Calculated properties

According to LDA, MgZn7S4O4 in Cm has a ΔE_mix vs. P3m1 MgZn7O8 and P3m1 MgZn7S8 of 73.00 meV per atom.